Formula & Symmetry & Functional & Calculated lowest direct band-gap energy E$_{dir}$ [eV] & measured \\
\hline
monoclinic InGa$_{3}$Al$_{2}$N$_{6}$ & Pm, #6 & HSE06@PBE & 2.670 & - \\
tetragonal Nb$_{2}$O$_{5}$ (diniobium pentoxide) & I4/mmm, #139 & WC & 1.002 & Nb2O5 (orthorhombic, Pbam): band gap = 3.5 eV \\